r2SCAN+rVV10 gives Sc2Sn2O5 [P2/c, #13] a net magnetization of 0.00 Bohr magnetons per atom.
DFT-r2SCAN gives CrMn3Al2B4 [Pmm2, #25] a net magnetization of 0.00 Bohr magnetons per atom.
r2SCAN+rVV10 predicts that Ba4Sb2Te [I-42d, #122] has a net magnetization of 0.00 Bohr magnetons per atom.
r2SCAN+rVV10 predicts that Ni4OsTa3Te4 [P2/m, #10] has a net magnetization of 0.00 Bohr magnetons per atom.
r2SCAN+rVV10 predicts that Ti3CTe [P4/nmm, #129] (remark: the magnetic order is undecided) has a net magnetization of 0.24 Bohr magnetons per atom.
DFT-PBEsol predicts that FeBe3H4 [P-43m, #215] has a net magnetization of 0.00 Bohr magnetons per atom.
r2SCAN+rVV10 predicts that Bi2SiS5 [P21] has a net magnetization of 0.00 Bohr magnetons per atom.
DFT-r2SCAN gives CuMn2Te2 [P4mm, #99] a net magnetization of 0.00 Bohr magnetons per atom.
DFT-r2SCAN predicts that WNF [Cm, #8] has a net magnetization of 0.00 Bohr magnetons per atom.
r2SCAN+rVV10 gives MoTe [R-3m, #166] a net magnetization of 0.00 Bohr magnetons per atom.
DFT-r2SCAN gives SrCaAlAsO6 [Cm, #8] a net magnetization of 0.00 Bohr magnetons per atom.
r2SCAN+rVV10 predicts that V4Pd [I4/m, #87] has a net magnetization of 0.00 Bohr magnetons per atom.